N$_2$ScTa(11-20) slab in P6$_3$/mmc, thickness t = 6.1 Å | PET-MAD-S 1.6 (machine-learned potential) | surface energy per unit area 3.03 J/m^2
Al$_6$CoGe$_2$ in P-62m | DFT (PBEsol) | bulk modulus B$_0$ 95 GPa